Computed values

crystal & system & theory & remark & result \\
\hline
N on O's site in amorphous In-Ga-Zn oxide (In:Ga:Zn = 1:1:2) & at an O site originally bonded to Ga at 1.90 Å, Zn at 2.08 Å, In at 2.09 Å, Zn at 2.25 Å, Fermi level at the conduction band minimum, against ½N2 and ½O2 & DD-PBE0 & a learned potential made the glass; not checked against measurements, and a related check on crystals missed; one site in one model & formation energy at charge +1 6.57 eV; formation energy at charge -1 2.71 eV \\
bare Mo(110) surface & C atom (bonded to H and 2 C, and to Mo of the surface; C-C 1.44 to 1.46 Å, C-surface Mo 2.20 Å; one of 3 alike) of intact adsorbed PhSH, surface coverage 0.89 nm⁻² & PBEsol ΔSCF on r²SCAN+rVV10 geometries & not checked against measurements; at best metastable, as a reacted form is lower & core-level C 1s binding-energy shift (relative to C bonded to H and 2 C in gaseous PhSH, 1.39 and 1.39 Å from its heavy neighbours, after adding the adsorbate-free surface's work function) -1.52 eV \\